First-principles data

Q: What does r²SCAN give for a W-on-Ga substitution in L21 Co2MnGa (1 in 8)?
A: The electronic density of states near the Fermi level (within about 0.4 eV) is 0.660 states/eV per atom, the near-E_F spin polarization is 12.48 %, the net spin magnetisation per cell is 37.02 μ_B and the maximum spin magnetic moment on a single atom is 3.240 μ_B.

Task: estimate the HSE06 result for La2Pd4InGe3 (P-4m2).
Answer: electronic density of states near the Fermi level (within about 0.4 eV) 0.459 states/eV per atom

Task: estimate the vdW-DF-cx result for an isolated sheet of ZrSnSe4 (Imm2) (1 layer) (remark: doubtful).
Answer: ionization energy 5.55 eV

Task: estimate the r²SCAN result for an Au-on-Ti substitution in Ti2ZnN (P63/mmc) (6.25% Au).
Answer: electronic density of states near the Fermi level (within about 0.4 eV) 0.489 states/eV per atom

Q: What does PBEsol give for LiY (Cmmm)?
A: The calculated band-gap energy is 0.00 eV.

Q: What does HSE06+D3 give for an isolated sheet of LuOBr (R-3m) (2 layers)?
A: The calculated band-gap energy is 5.15 eV.

Q: What does N12 give for the (001) surface of Co2Pt (I41/amd) (21.9 Å film)?
A: The net magnetic moment μ is 1.27 μB per atom.

Task: estimate the SevenNet-0 (machine-learned potential) result for HfTiAg10 (I4/mmm).
Answer: volume per atom 18.3 Å³/atom

Task: estimate the PBEsol result for a neutral missing O atom (site 2 of 5) in AgBiW2O8 (C2/m) (24-atom cell, from the pure elements).
Answer: defect formation enthalpy ΔH_f 3.92 eV

Task: estimate the LDA result for the (110) surface of Ca5Pd4Ag (P4/mmm) (5.0 Å film) (remark: doubtful: it includes the strain energy of another functional's geometry).
Answer: surface energy per unit area 0.83 J m-2

Q: What does r²SCAN give for BaAlGaSe4 (Ama2)?
A: The average distance from Al to its 4 nearest neighbors is 2.403 Å.

Q: What does PBEsol give for Sn2GeSi3N8 (R3m)?
A: The calculated largest spacing between adjacent energy levels near the Fermi level is 1.450 eV and the calculated energy separation between the highest filled and lowest empty states is 1.450 eV.

Q: What does HSE12 give for the (11-20) surface of SnGe4Se2Te3 (R3m) (4.1 Å film)?
A: The calculated smallest direct gap is 1.517 eV.

Task: estimate the r²SCAN result for ScHf2Si2 (P4/mbm).
Answer: calculated band-gap energy 0.00 eV

Task: estimate the r²SCAN result for In5N3As2 (R-3m).
Answer: volume per atom 16.5 Å³/atom

Q: What does HSE06 give for ScAsSe (Pnma)?
A: The volume per atom is 19.6 Å³/atom.

Task: estimate the PBEsol result for the (110) surface of CoPt4Zn (P4/mmm) (5.8 Å film).
Answer: electronic density of states near the Fermi level (within about 0.2 eV) 1.183 states/eV per atom, near-E_F spin polarization -28.81 % and maximum spin magnetic moment on a single atom 2.070 μ_B

Task: estimate the r²SCAN result for the (0001) surface of Zn2Al3 (P-3m1) (11.5 Å film).
Answer: vacuum work function 3.95 eV

Task: estimate the PBEsol result for V4CrMn (P4/mmm).
Answer: second-order elastic constant C33 383.7 GPa, second-order elastic constant C44 32.98 GPa, Poisson's ratio (Voigt–Reuss–Hill average) 0.379, longitudinal wave velocity of the polycrystalline aggregate 6.622 km s⁻¹, transverse elastic wave velocity in the polycrystal 2.924 km s⁻¹ and Debye characteristic temperature from elastic data 428.5 K

Task: estimate the MACE-MPA-0+D3(BJ) (machine-learned potential) result for a Hg-on-In substitution (site 2 of 2) in Rb4In2S5 (P-1) (1 in 8).
Answer: substitutional energy 1.48 eV

Task: estimate the r²SCAN result for SrCa2WN4 (Pmn21).
Answer: cell length a 7.799 Å, unit-cell edge length b 6.479 Å and cell length c 5.545 Å

Q: What does HSEsol give for the (11-20) surface of Ti4CP2N (P-3m1) (6.3 Å film)?
A: The calculated band-gap energy is 0.00 eV.

Task: estimate the PBEsol result for Hf substituting for La in BaLa2RuO6 (R-3) (1 in 8).
Answer: net spin magnetisation per cell 7 μ_B and maximum spin magnetic moment on a single atom 1.113 μ_B

Task: estimate the HSE06 result for a neutral Se self-interstitial in Zn2SSe (Cm) (24-atom cell).
Answer: calculated largest spacing between adjacent energy levels near the Fermi level 2.277 eV and calculated energy separation between the highest filled and lowest empty states 2.277 eV

Task: estimate the PET-OMat-S (machine-learned potential) result for a neutral N vacancy (next to 6 Zr) in HfZr3N4 (P-6m2) (32-atom cell, from the pure elements).
Answer: defect formation enthalpy ΔH_f 3.46 eV

Q: What does r²SCAN give for a film with its surfaces parallel to the (11-20) planes of Fe6Co (about 10 Å thick ({321} on the underlying cubic axes))?
A: The electronic density of states near the Fermi level (within about 0.2 eV) is 0.589 states/eV per atom, the near-E_F spin polarization is -54.95 % and the maximum spin magnetic moment on a single atom is 3.060 μ_B.

Q: What does r2SCAN+rVV10 give for a neutral O self-interstitial in Ag3MnP2O8 (P-1) (42-atom cell) (remark: doubtful: the run may have ended in a false, metastable or unconverged electronic or spin state)?
A: The net spin magnetisation per cell is 14 μ_B.

Task: estimate the LDA result for P substituting for S (site 2 of 6) in Hf5S6Te4 (P3m1) (1 in 18) (remark: doubtful: it includes the strain energy of another functional's geometry).
Answer: substitutional energy 2.59 eV

Q: What does PBEsol give for a Se-on-P substitution (site 1 of 3) in In6N2P3As (P3m1) (1 in 9)?
A: The substitutional energy is -0.59 eV.

Task: estimate the PBEsol result for Ru substituting for Ga in zinc-blende GaP (F-43m) (1 in 27) (remark: doubtful: the moment doesn't fit the electron count, so bands are partly filled on this k-mesh).
Answer: net spin magnetisation per cell 0.750 μ_B and maximum spin magnetic moment on a single atom 0.277 μ_B

Task: estimate the mBEEF result for YMnFeSi2 (I-4m2).
Answer: electronic density of states near the Fermi level (within about 0.2 eV) 0.312 states/eV per atom, near-E_F spin polarization 12.53 % and maximum spin magnetic moment on a single atom 2.990 μ_B

Task: estimate the HSE12 result for ZrCuGaGe (P4/nmm).
Answer: electronic density of states near the Fermi level (within about 0.4 eV) 0.375 states/eV per atom